With DFT-r2SCAN, we obtain for strontium at the barium position (Sr_Ba) (7-fold site) in beta-K2SO4-type barium orthosilicate (sublattice concentration 1/8) a substitution energy of -0.17 eV.

With PET-OMAD-S (machine-learned potential), we obtain for gallium at the germanium position (Ga_Ge) in Li2BaCd2Ge2 in R-3m (sublattice concentration 1/8) a substitution energy of 0.49 eV.

Calculations on nitrogen at the sulfur position (N_S) (site 2 of 3) in Cd2STe in P3m1 (sublattice concentration 1/9) with WC (remark: doubtful: it includes the strain energy of another functional's geometry) yield a substitution energy of 3.29 eV.

Calculations on bismuth at the tellurium position (Bi_Te) (site 3 of 5) in TlGe3SbTe5 in Cm (sublattice concentration 1/15) with r2SCAN+SOC (remark: doubtful: it includes the strain energy of another functional's geometry) yield a substitution energy of 0.93 eV.

Calculations on zinc at the aluminum position (Zn_Al) in W2MoAl in P42/mmc (sublattice concentration 1/8) with PET-OMAD-S (machine-learned potential) yield a substitution energy of 1.01 eV.

With rVV10, we obtain for tellurium at the sulfur position (Te_S) (site 2 of 4) in Zr2TiSnS8 in P2/m (sublattice concentration 1/16) a substitution energy of 1.38 eV.

Calculations on Br substituting for I (site 2 of 4) in MoI3 in Pmmn (1 in 24) with DFT-HSE06 (remark: doubtful: it includes the strain energy of another functional's geometry) yield a substitution energy of -0.44 eV.

Calculations on fluorine at the oxygen position (F_O) (site 5 of 5) in NaTePO5 in P-1 (sublattice concentration 1/20) with DFT-PBEsol yield a substitution energy of 0.98 eV.

Calculations on phosphorus at the tellurium position (P_Te) in Pd2BiTe3 in P-3m1 (sublattice concentration 1/18) with PET-OMAD-S (machine-learned potential) yield a substitution energy of 0.63 eV.

With MS-B86bl, we obtain for gallium at the silicon position (Ga_Si) (site 6 of 9) in Sn2Si9C in P3m1 (sublattice concentration 1/27) (remark: doubtful: it includes the strain energy of another functional's geometry) a substitution energy of 0.20 eV.

With MACE-MPA-0 (machine-learned potential), we obtain for oxygen at the nitrogen position (O_N) in TiTaN in P3m1 (sublattice concentration 1/9) a substitution energy of -1.12 eV.

With DFT-r2SCAN, we obtain for Be substituting for Li in ferroelectric LiTaO3 in R3c (1 in 8) a substitution energy of 1.71 eV.

With PET-OMAD-S (machine-learned potential), we obtain for selenium at the phosphorus position (Se_P) in Ba8Pd3P in R-3m (sublattice concentration 1/4) a substitution energy of -1.33 eV.

With DFT-PBEsol, we obtain for platinum at the germanium position (Pt_Ge) in thortveitite-type indium germanate (sublattice concentration 1/6) (remark: doubtful) a substitution energy of 5.86 eV.

Calculations on cadmium at the aluminum position (Cd_Al) (site 2 of 2) in Ga2Al3P5 in C2 (sublattice concentration 1/9) with DFT-r2SCAN yield a substitution energy of 2.30 eV.

Calculations on Bi substituting for Pt in orthorhombic PtSi in Pnma (1 in 16) with DFT-HSE06 yield a substitution energy of 5.77 eV.